DFT results

Q: What does PBE give for Fe4Co(10-11) surface (R-3m) (film thickness 8.3 Å) (remark: doubtful: it includes the strain energy of another functional's geometry)?
A: The surface energy is 3.57 J/m2.

Q: What does MACE-MPA-0 (machine-learned potential) give for a neutral Te monovacancy (V_Te) (next to 4 Cd) in Cd4MnTe5 (I-4) (supercell size: 30 atoms, reference: pure elements)?
A: The defect formation energy is 2.59 eV.